Calculated properties

Formula  Case  Functional  Remark  Result
Mg(EtCp)2 adsorbed on bare Cu(111)  coverage 0.67 per nm², intact  vdW-DF2  the same calculation in r2SCAN+rVV10 missed its lab check; at best metastable, as a reacted form is lower in r2SCAN+rVV10  ΔE_ads (negative means binding) -0.65 eV
AlMe3 adsorbed on hydroxylated α-Al2O3(0001), with 5.1 terminal OH and 5.1 bridging OH per nm²  intact molecule, surface coverage 0.73 nm^-2  rev-vdW-DF2//r²SCAN+rVV10  not checked against measurements; counts from the monomer, though the vapour can be largely dimers  ΔE_ads (negative means binding) -1.21 eV
SiMe4 adsorbed on Si(100)-(2×1), with one OH and one H on each dimer, and every OH on the same side of the row  coverage 0.85 per nm², intact  HSE06-D3//r²SCAN+rVV10  not checked against measurements  ΔE_ads (negative means binding) -0.45 eV
SiMe3(NMe2) adsorbed on bare rutile TiO2(110)  coverage 0.87 per nm², intact  rev-vdW-DF2//r²SCAN+rVV10  not checked against measurements; depends on the slab's thickness  ΔE_ads (negative means binding) -0.92 eV
BCl3/hydroxylated m-HfO2(001), bridging OH density 7.6 nm⁻²  intact molecule, surface coverage 0.95 nm^-2  r²SCAN+rVV10  not checked against measurements  ΔE_ads (negative means binding) -2.03 eV
atomic O adsorbed on GaN(0001), with three Cl for every four top Ga atoms  adsorbate density 0.95 nm^-2  HSE06-D3//r²SCAN+rVV10  not checked against measurements; the slab has an unscreened polarization field; a bond of the surface opens  ΔE_ads (negative means binding) -2.29 eV; adsorption energy relative to ½ O2 0.42 eV
SiMe3F adsorbed on bare Mo(110)  coverage 0.89 per nm², intact  r²SCAN+rVV10  this method missed its lab check; at best metastable, as a reacted form is lower in r2SCAN+rVV10  ΔE_ads (negative means binding) -0.69 eV
PhSH adsorbed on bare TiN(100)  coverage 0.86 per nm², intact  r²SCAN+rVV10  this method missed its lab check  ΔE_ads (negative means binding) -1.20 eV
F atom adsorbed on IrSi(011), Si-terminated, in the setting with b < a < c  -  optB88-vdW//rev-vdW-DF2  the same calculation in rev-vdW-DF2 missed its lab check  binding energy to the surface (negative if bound) -5.48 eV; formation energy relative to HF(g) and H2(g) -1.69 eV
adsorbed SiH4 on fluorinated bixbyite-phase Y2O3(111) with a bridging F density of 3.1 nm⁻²  intact molecule, surface coverage 0.52 nm^-2  RPBE-D3//r²SCAN+rVV10  not checked against measurements  ΔE_ads (negative means binding) -0.18 eV
atomic H adsorbed on bare tetragonal SrTiO3(001), SrO-ended  adsorbate density 0.83 nm^-2  RPBE-D3//r²SCAN+rVV10  not checked against measurements; a self-trapped state could be lower; the gap nearly closes, so it's sensitive to the cell and method; the real surface's reconstruction is left out; a bond of the surface opens  ΔE_ads (negative means binding) -2.36 eV; adsorption energy relative to ½ H2 -0.07 eV
CO/Rh(111)  -  rev-vdW-DF2  this method missed its lab check  binding energy to the surface (negative if bound) -2.10 eV; formation energy relative to CH4(g), H2O(g) and H2(g) 0.65 eV
SiMe3(NHSiMe3) adsorbed on Ru(0001), with a full layer of H in fcc hollows  intact molecule, surface coverage 0.99 nm^-2  vdW-DF2  not checked against measurements  ΔE_ads (negative means binding) -0.58 eV
AlEt3 adsorbed on amorphous Si3N4 with 4.3 NH2 and 4.3 NH per nm²  intact molecule, surface coverage 0.86 nm^-2  ωB97M-V//r²SCAN+rVV10  not checked against measurements; one small patch, and a learned potential made the glass; counts from the monomer, though the vapour can be largely dimers; the surface is metastable, as it has a lower form  ΔE_ads (negative means binding) -1.85 eV
HF on fluorinated wurtzite ZnO(10-10) with 11.9 F/nm²  intact molecule, surface coverage 0.75 nm^-2  RPBE-D3//r²SCAN+rVV10  not checked against measurements; the surface is metastable, as it has a lower form; at best metastable, as a reacted form is lower in r2SCAN+rVV10  ΔE_ads (negative means binding) -0.33 eV
CH2 on the bare cobalt (0001) surface  intact molecule, surface coverage 1.19 nm^-2  r²SCAN+rVV10  this method missed its lab check  ΔE_ads (negative means binding) -3.97 eV
Si(OEt)4 adsorbed on bare cubic TaN(100), distorted  intact molecule, surface coverage 0.65 nm^-2  rev-vdW-DF2  the same calculation in r2SCAN+rVV10 missed its lab check; the thin slab distorts; the surface is metastable, as it has a lower form  ΔE_ads (negative means binding) -2.97 eV
SiH4 on clean GaAs(110)  intact molecule, surface coverage 0.74 nm^-2  rev-vdW-DF2//r²SCAN+rVV10  the same calculation in r2SCAN+rVV10 missed its lab check  ΔE_ads (negative means binding) -0.29 eV
XeF2 on the (101) face of low-cristobalite SiO2 bearing 4.9 single silanol groups per nm²  intact molecule, surface coverage 0.61 nm^-2  r²SCAN+rVV10  this method missed its lab check; at best metastable, as a reacted form is lower in r2SCAN+rVV10  ΔE_ads (negative means binding) -0.63 eV
TiF4 on the bare iridium (111) surface  intact molecule, surface coverage 0.98 nm^-2  rev-vdW-DF2  the same calculation in r2SCAN+rVV10 missed its lab check  ΔE_ads (negative means binding) -0.09 eV
SiO/CoSi(100) with mixed Co/Si termination  -  optB88-vdW//rev-vdW-DF2  the same calculation in rev-vdW-DF2 missed its lab check  binding energy to the surface (negative if bound) -2.41 eV; formation energy relative to H2O(g), SiH4(g) and H2(g) -1.18 eV
MoF5* on the Si-terminated hexagonal MoSi2(10-11) surface  -  rev-vdW-DF2  this method missed its lab check; the surface itself rearranges  binding energy to the surface (negative if bound) -2.34 eV; formation energy relative to Mo(s), HF(g) and H2(g) -2.96 eV